amorphous SiO2 with 4.1 OH per nm², reaction O-H* + O-SnBr3* → (O)2SnBr2* + HBr (later ligand exchange; following O-H* + SnBr4 → O-SnBr3* + HBr; the grafted Sn is bonded to one O of the surface), 1.45 nm² cell; transition-state theory on r2SCAN+rVV10 (remark: this method missed its lab check on barriers; one patch of a glass that a learned potential made); base-10 logarithm of the barrier-crossing rate constant in s⁻¹ at 100 °C -2.1; base-10 logarithm of the barrier-crossing rate constant in s⁻¹ at 200 °C 0.9; base-10 logarithm of the barrier-crossing rate constant in s⁻¹ at 300 °C 2.9; base-10 logarithm of the barrier-crossing rate constant in s⁻¹ at 400 °C 4.3